Calculated properties

HfZr3Si3Ge (Pm) | WC | formation energy: -0.94 eV per atom
wolframite NiWO4(001), 4.9 Å thin film | PBEsol | mean distance to the nearest neighbour: 1.804 Å | distance between the film's outermost nuclei: 4.308 Å | shortest distance between two atoms: 1.773 Å
VWSi4(010) (Cmmm, orthorhombic), 15.6 Å thin film | PBE | density of states within about 0.2 eV of the Fermi level: 0.530 states/eV per atom
FePt2Hg (P4/mmm), (110) surface, 6.1 Å film | PBE | computed band gap: 0.00 eV
ordered Zr0.5Ti0.5H (Pmmm, orthorhombic), neutral H self-interstitial (H_i), 32-site supercell | PBEsol | density of states within about 0.4 eV of the Fermi level: 0.584 states/eV per atom
ordered Si0.5Ge0.5(010) (Imm2, orthorhombic), hydrogen-terminated film, 12.9 Å thick | PBE | computed smallest direct gap: 0.694 eV
ScAlN2 (Pna21), (010) surface, 6.8 Å film | r²SCAN | surface energy: 1.89 J/m²
NaInSe2 (R-3m, rhombohedral), Ti on the In site (TiIn), with 25% titanium | r²SCAN | largest spin moment on one atom: 0.775 μB